## silver aluminum oxide in #33
DFT (PBEsol) results
median energy of the optical transitions: 6.957 eV

## AlYO<sub>2</sub>S in #99, -3.6% biaxial strain parallel to (001), zero out-of-plane strain
TASK results
median energy of the optical transitions: 9.967 eV

## chalcopyrite silver aluminum diselenide, -0.8% axial strain in the [110] direction
DFT (r2SCAN) results
median energy of the optical transitions: 5.856 eV
energy relative to the unstrained cell: 0.273 meV/atom
uniaxial stress, positive in tension: -0.436 GPa

## Se in P-1, at 1 GPa
TM results
median energy of the optical transitions: 3.139 eV

## intermetallic LiTiPtGa in #216
DFT (PBEsol) results
median energy of the optical transitions: 2.426 eV
Poisson's ratio (Hill average): 0.279
longitudinal speed of sound in a polycrystal: 5.162 km/s
transverse speed of sound in a polycrystal: 2.858 km/s
elastic Debye temperature: 394.0 K

## Al<sub>4</sub>InBP<sub>6</sub> in #8
DFT (PBEsol) results
median energy of the optical transitions: 4.535 eV

## PbSrGeSe<sub>4</sub> in #40, +3.6% [100]/[010] shear strain
rMGGAC results
median energy of the optical transitions: 5.271 eV

## Ge2SSeTe2 in P2, lattice fixed to that of Sn2SSeTe2
DFT (PBEsol) results
median energy of the optical transitions: 1.654 eV

## beta-cesium lead tribromide
revTPSS results
median energy of the optical transitions: 5.302 eV

## epsilon-bismuth trioxide in #56
DFT (r2SCAN) results
median energy of the optical transitions: 6.360 eV

## Mg4HgS5 in R-3m
DFT (r2SCAN) results
median energy of the optical transitions: 6.465 eV

## Ga<sub>6</sub>Ba<sub>4</sub>O<sub>12</sub>S in #217, in the Sr<sub>4</sub>Ga<sub>6</sub>O<sub>12</sub>S lattice
DFT (PBEsol) results
median energy of the optical transitions: 8.745 eV

## SnCaC<sub>2</sub>O<sub>6</sub> in #148
SCAN results
median energy of the optical transitions: 7.811 eV

## TiPbGeO<sub>5</sub> in #15, at 8 GPa
DFT (PBEsol) results
median energy of the optical transitions: 6.006 eV

## cubic inverse perovskite Ca<sub>3</sub>GeO, at 3 GPa
DFT (r2SCAN) results
median energy of the optical transitions: 2.317 eV

## strontium lead telluride (SrPb<sub>2</sub>Te<sub>3</sub>) in #164, in the SrCa<sub>2</sub>Te<sub>3</sub> lattice
HSE06+BSE results
median energy of the optical transitions: 3.026 eV